Computed values

According to MS2, tetragonal YAuCuSi₂ (I-4m2) has a density of states N(E) averaged over approximately EF ± 0.2 eV of 0.202 states/eV per atom. At the HSE06 level, LaLuZrGa2 (I-4m2) (at 8 GPa) shows a density of states N(E) averaged over approximately EF ± 0.2 eV of 0.788 states/eV per atom. According to LDA (VWN), Heusler ScAg₂In has a density of states N(E) averaged over approximately EF ± 0.2 eV of 0.408 states/eV per atom and a Fermi-surface average of vF of 6.173 10⁵ m/s. At the PBEsol level, monoclinic ordered TaSi₀.₅Ge₁.₅ (Cm) (in the unit cell of Mo₂SiGe₃) shows a density of states N(E) averaged over approximately EF ± 0.2 eV of 0.255 states/eV per atom, a direction-averaged Drude plasma frequency of 5.762 eV and an orientation-averaged ρλ product of 13.18 10⁻¹⁶ Ω m². At the r2SCAN level, hexagonal TaAl₃ (tantalum trialuminide) (P6₃/mmc) (remark: doubtful) shows a density of states N(E) averaged over approximately EF ± 0.2 eV of 0.388 states/eV per atom. At the r2SCAN level, tetragonal La₃In₂ (I4/mmm) shows a density of states N(E) averaged over approximately EF ± 0.2 eV of 1.240 states/eV per atom. According to r2SCAN, cubic Ta₃Au (Pm-3n) (in the unit cell of Hf₃Au) has a density of states N(E) averaged over approximately EF ± 0.2 eV of 1.374 states/eV per atom. At the PBEsol level, tetragonal ordered PdGe₀.₄Si₀.₆ (P4/mmm) (in the unit cell of Ru₅Ge₂Si₃) shows a density of states N(E) averaged over approximately EF ± 0.2 eV of 0.294 states/eV per atom. According to HSE06, Hf3Zn2In (P4/mmm) (-0.5% uniaxial strain along [001]) has a density of states N(E) averaged over approximately EF ± 0.2 eV of 0.639 states/eV per atom, a ΔE vs. the undeformed cell of 0.207 meV per atom and a uniaxial stress (tension positive) of -0.434 GPa. According to r2SCAN, hexagonal Sc₃Pd₂Zn₃ (P-62m) has a density of states N(E) averaged over approximately EF ± 0.2 eV of 0.593 states/eV per atom. According to r2SCAN, orthorhombic Sc₂ZrN (Immm) has a density of states N(E) averaged over approximately EF ± 0.2 eV of 0.821 states/eV per atom and a Fermi-surface average of vF of 2.865 10⁵ m/s. At the PBEsol level, tetragonal AuCu₂SbS₄ (I-42m) (ε_[001] = +1%, uniaxial) shows a density of states N(E) averaged over approximately EF ± 0.2 eV of 0.263 states/eV per atom, a ΔE vs. the undeformed cell of 0.273 meV per atom and a uniaxial stress (tension positive) of 0.381 GPa. At the r2SCAN level, La2PTe (P4/mmm) (on the lattice of La2AsTe) shows a density of states N(E) averaged over approximately EF ± 0.2 eV of 0.400 states/eV per atom, a Fermi-surface average of vF of 6.592 10⁵ m/s, a direction-averaged Drude plasma frequency of 3.963 eV, an intraband plasma frequency ωp (E ∥ ab) of 4.010 eV, a Drude plasma energy ħω_p along the c axis of 3.866 eV and an orientation-averaged ρλ product of 21.93 10⁻¹⁶ Ω m². At the LDA level, orthorhombic ScCu₄Ga (Cmmm) (in the unit cell of YCu₄Ga) shows a density of states N(E) averaged over approximately EF ± 0.2 eV of 0.535 states/eV per atom. At the OFR2 level, Ti3ReNi2 (P4/mmm) shows a density of states N(E) averaged over approximately EF ± 0.2 eV of 1.051 states/eV per atom. At the PBEsol level, Hf2TiN2 (R3m) (on the lattice of Hf2ZrN2) shows a density of states N(E) averaged over approximately EF ± 0.2 eV of 0.722 states/eV per atom, a direction-averaged Drude plasma frequency of 2.714 eV, an intraband plasma frequency ωp (E ∥ ab) of 2.663 eV, a Drude plasma energy ħω_p along the c axis of 2.814 eV, an orientation-averaged ρλ product of 16.34 10⁻¹⁶ Ω m² and a basal-plane ρλ of 16.16 10⁻¹⁶ Ω m². At the LDA+SOC level, CuZn2Ge (P63/mmc) shows a density of states N(E) averaged over approximately EF ± 0.2 eV of 0.321 states/eV per atom. At the PBEsol level, Zr4RhGa (I422) shows a density of states N(E) averaged over approximately EF ± 0.2 eV of 0.888 states/eV per atom, a VRH shear modulus G of 36.13 GPa, a VRH-averaged elastic modulus E of 99.20 GPa, an elastic stiffness constant C11 of 189.7 GPa, an elastic stiffness constant C12 of 108.8 GPa and an elastic stiffness constant C13 of 99.47 GPa. According to HSE06, tetragonal CuO (cupric oxide) (P4₂/mmc) (in the unit cell of AgO) has a density of states N(E) averaged over approximately EF ± 0.2 eV of 0.417 states/eV per atom and a Fermi-surface average of vF of 3.835 10⁵ m/s. According to HSE06, tetragonal Ti₃Zn₂Ge (P4/mmm) has a density of states N(E) averaged over approximately EF ± 0.2 eV of 0.501 states/eV per atom, a spin polarization near the Fermi level of -1.82 % and a largest local magnetic moment (spin contribution) of 0.930 μ_B. At the AM05 level, orthorhombic PdPtSi₂ (Pmn2₁) shows a density of states N(E) averaged over approximately EF ± 0.2 eV of 0.272 states/eV per atom. According to LDA, trigonal VPtTe₄ (P-3m1) has a density of states N(E) averaged over approximately EF ± 0.2 eV of 0.589 states/eV per atom, a spin polarization near the Fermi level of 67.74 % and a largest local magnetic moment (spin contribution) of 1.463 μ_B. At the r2SCAN level, tetragonal Ge₅C₃ (P-4m2) shows a density of states N(E) averaged over approximately EF ± 0.2 eV of 0.225 states/eV per atom. According to LDA, Pd5In (R32) (on the lattice of Ag5In) has a density of states N(E) averaged over approximately EF ± 0.2 eV of 1.138 states/eV per atom.